DFT results

HSE06 on r2SCAN geometries run on amorphous InGaZnO4 of low density (5.53 g/cm³), O atom (neighbours Zn at 1.95 Å (which has 3 O), Zn at 1.95 Å (4 O), In at 2.08 Å (5 O); 3.38 Å from the defect) at an O vacancy (charge 0; the missing O was bonded to 1 In, 1 Ga and 2 Zn; nearest metals In at 1.9 Å, Zn at 2.0 Å, Zn at 2.2 Å, Ga at 2.3 Å and Zn at 3.6 Å) (remark: such values missed their lab check; a learned potential made the glass) finished: ¹⁷O quadrupole coupling constant (C_Q) = 4.48 MHz, quadrupolar asymmetry = 0.58